DFT results

pristine (100) face of TiN, ordered monolayer of the carboxylic acid C9H18O2 (R-COOH → RCOO* + ½ H2, R = octyl)
functional: r2SCAN+rVV10 on rev-vdW-DF2 geometries
remark: not checked against measurements; a small difference, which magnifies errors
ΔE_rxn per additional molecule for a coverage change from 3.20 to 3.74 nm⁻² (exothermic if negative): -3.9 eV
ΔE_rxn per additional molecule for a coverage change from 3.74 to 4.48 nm⁻² (exothermic if negative): -3.2 eV